Ca6Pd2SbAu3 (Immm, #71) by GGA-PBEsol → incompressibility 56 GPa
AuLiC2 (P-6m2, #187) by r²SCAN → formation energy 0.1 eV per atom
Zr3Ca2O8 (C2/m, #12) by r2SCAN+D3(BJ)-ATM → relative permittivity ε_r (electronic contribution, averaged over directions) 3.727, long-wavelength refractive index n_∞ averaged over polarisation directions 1.931
SnCu (R-3m) by HSE → calculated E_g 0.0 eV
CuNb (P2/m, #10) by r²SCAN → a-axis lattice constant 4.833 Å, lattice constant b 2.719 Å, unit cell dimension c 6.920 Å, crystal density 8.783 g/cm^3, average nearest-neighbor distance ⟨d_NN⟩ 2.706 Å, conventional unit cell angle β 102.7 deg
Sc3YC2 (R-3m, #166) by LDA (VWN) → density of electronic states g(E) within roughly 0.4 eV on either side of the Fermi level 0.835 states/eV per atom
PdNi2Tl (P4/mmm) by rMS-RPBEl → V/N 14 Å^3/atom
Ca4Pt (P2/m) by GGA-PBEsol → θ_D from elastic constants 157.1 K
Mn2MgO3 (C2/m, #12) by DD-r2SCANH → largest atomic spin magnetic moment 4.379 Bohr magnetons
ordered Ga0.2Al0.8N (I4/m, #87) by r2SCAN+D4 → hole conductivity effective mass (directional harmonic mean) 0.591 m0
HgPbO3 (R3c) by DFT-LDA → elastic modulus C44 40.03 GPa, maximum phonon frequency at Γ (simulation cell) 559.9 cm-1, VRH Poisson's ratio 0.357, aggregate compressional wave velocity V_P 4.180 km/s, transverse sound velocity v_t of the polycrystalline aggregate 1.972 km/s, θ_D from elastic constants 275.4 K
C2H3AgClN (P21/m, #11), P = 3 GPa by r2SCAN+D3(BJ) → V/N 12 Å^3/atom